DFT results

When V6InSb (Pm-3) is calculated with DFT-r2SCAN, the largest sphere-integrated spin magnetisation is 1.50 Bohr magnetons.

When LaRuIn4 (Cmcm) is calculated with DFT-r2SCAN, the atomic volume is 24 Å^3/atom.

When La2RuZn (P2_1/m) is calculated with DFT-r2SCAN, the unscreened free-carrier plasma energy ħω_p is 3.02 eV, the minimum unscreened plasma energy over polarizations is 2.68 eV, the ħω of the lowest plasmon is 12.07 eV, the −ε_1/ε_2 at 633 nm is 0.09, the solar absorptance α_s (opaque) is 39 % and the fraction of daylight transmitted by a 10-nm-thick film is 19 %.

When Bi6WO12 (R-3) is calculated with r2SCAN shifted to the HSE06 gap + SOC, the n_∞ is 2.46, the optical dielectric constant is 6.06, the refractive index at a wavelength of 589 nm is 2.61, the long-wavelength Δn is 0.010, the birefringence at a wavelength of 589 nm is 0.023 and the Abbe number V_d is 12.

We ran DFT-r2SCAN on Zr2TaRu3 (Cmmm) and found that its ΔE_f is -0.6 eV/atom.

We ran r2SCAN shifted to the HSE06 gap on BaNpMoO6 (P312) and found that its ordinary-ray index of refraction at a wavelength of 589 nm is 2.66 and its n_c(589 nm) is 2.03.

We ran DFT-r2SCAN on Ba3Pd4Zn2 (C2/m) and found that its shortest Pd–Zn distance is 2.53 angstrom and its shortest Ba–Pd distance is 3.15 angstrom.

When TiNbFeCo (F-43m) is calculated with DFT-r2SCAN, the shortest Nb–Fe distance is 2.63 angstrom, the shortest Ti–Co distance is 2.63 angstrom and the shortest Ti–Fe distance is 2.63 angstrom.

We ran DFT-r2SCAN on CdGaIO6 (P-31c) and found that its Cd-site V_zz is -2.10 ×10²¹ V/m², its quadrupole asymmetry parameter for cadmium is 0.00, its Ga-site V_zz is 2.47 ×10²¹ V/m², its quadrupole asymmetry parameter for gallium is 0.00, its Ga NQCC (absolute value) is 10.2 MHz and its position of the highest-frequency peak in the gallium NQR spectrum is 5.11 MHz.

When CsPuVCl6 (P312) is calculated with r2SCAN+U, the calculated E_g (direct) is 1.54 eV and the calculated band gap with SOC is 1.72 eV.

When CsCeMnO3 (Cmcm) is calculated with DFT-HSE06, the highest Mn on-site moment magnitude within atom-centered spheres is 3.87 Bohr magnetons and the highest Ce on-site moment magnitude within atom-centered spheres is 0.93 Bohr magnetons.

We ran r2SCAN+rVV10 on Ba3SnBr2 (Immm) and found that its ΔE_f is -1.6 eV/atom.

We ran DFT-r2SCAN on Ba6HfO8 (Fm-3m) and found that its valence-band separation E_v1 − E_v2 is 0.00 eV.

We ran DFT-r2SCAN on Na6CoSe4 (P6_3mc) and found that its electron occupation of the 3d subshell per cobalt atom is 7.5, its band center ε_3d − E_VBM of occupied Co states is -2.13 eV, its electron occupation of the 4p subshell per selenium atom is 5.3 and its band center ε_4p − E_VBM of occupied Se states is -1.75 eV.

When Cs4SrCl6 (R-3c) is calculated with r2SCAN+rVV10, the Sr-site V_zz is -0.116 ×10²¹ V/m², the quadrupole asymmetry parameter for strontium is 0.00, the Sr NQCC (absolute value) is 0.854 MHz, the position of the highest-frequency peak in the strontium NQR spectrum is 0.142 MHz, the Cl-site V_zz is 1.17 ×10²¹ V/m² and the quadrupole asymmetry parameter for chlorine is 0.91.

When ScZn3 (Fm-3m) is calculated with DFT-r2SCAN, the interband contribution to ε_2 at 0.5 eV is 4.2, the interband contribution to ε_2 at 0.75 eV is 6.9, the interband contribution to ε_2 at 1 eV is 8.5, the interband contribution to ε_2 at 1.25 eV is 11, the interband contribution to ε_2 at 1.5 eV is 17 and the interband contribution to ε_2 at 2 eV is 22.

We ran r2SCAN+U on Na4Co3PaO8 (C2/m) and found that its net magnetic moment μ is 0.1 μB/atom.

We ran DFT-r2SCAN on BaPd4B (Pnma) and found that its elastic modulus c44 is 31.4 GPa, its elastic modulus c55 is 50.5 GPa and its elastic modulus c66 is 33.8 GPa.

We ran DFT-r2SCAN on GdCdSn2 (P4/mmm) and found that its Gd-site V_zz is -1.74 ×10²¹ V/m², its quadrupole asymmetry parameter for gadolinium is 0.00, its Gd NQCC (absolute value) is 53.3 MHz, its position of the highest-frequency peak in the gadolinium NQR spectrum is 26.6 MHz, its Cd-site V_zz is 3.62 ×10²¹ V/m² and its quadrupole asymmetry parameter for cadmium is 0.00.

We ran r2SCAN+rVV10 on LaBi2Cu2O4S2 (I4/mmm) and found that its real part of the relative permittivity at 633 nm is 8.3 and its ε_2 at 633 nm is 2.3.

We ran DFT-r2SCAN on Hg(OH)F (P212121) and found that its O-site V_zz is -7.58 ×10²¹ V/m², its quadrupole asymmetry parameter for oxygen is 0.12, its O NQCC (absolute value) is 4.69 MHz, its position of the highest-frequency peak in the oxygen NQR spectrum is 1.40 MHz, its H-site V_zz is 2.25 ×10²¹ V/m² and its quadrupole asymmetry parameter for hydrogen is 0.06.

We ran DFT-r2SCAN on Ni4As (I4/m) and found that its average Bader charge of Ni is 0.04 e and its average Bader charge of As is -0.18 e.

When KTlVCl4 (I4mm) is calculated with r2SCAN+U+rVV10, the density of states effective mass for electrons is 2.9 m_0, the N_C (300 K) is 1.3e+20 per cm³, the CB1–CB2 separation within the CBM spin channel is 0.05 eV, the hole mass is 7.6 m_0, the hole DOS effective mass is 8.6 m_0 and the VB effective density of states at 300 K is 6.3e+20 per cm³.

We ran r2SCAN+rVV10 on Tl2USnSe4 (P2/m) and found that its magnetization is 0.099 T.